DFT results

clean (100) surface of TiN, reaction Mn(iPr-amd)2 → Mn(iPr-amd)* + iPr-amd* (Mn(iPr-amd)2 = bis(N,N'-diisopropylacetamidinato)manganese) at a full inhibitor layer of aniline (bound by aniline → C6H6N* + ½ H2; 4.5 per nm²), 1.78 nm² supercell, gas pressure 10 Pa
functional: transition-state theory on r²SCAN+rVV10
remark: not checked against measurements; a structure isn't fully relaxed; a surface atom is drawn up, over an unknown barrier; from a constrained structure, not a true saddle; with estimated vibrations
log10 of the prefactor of the reaction from the adsorbed state in s⁻¹ (250 °C): 12.1
log10 of the rate constant of the reaction from the adsorbed state in s⁻¹ (250 °C): -59.8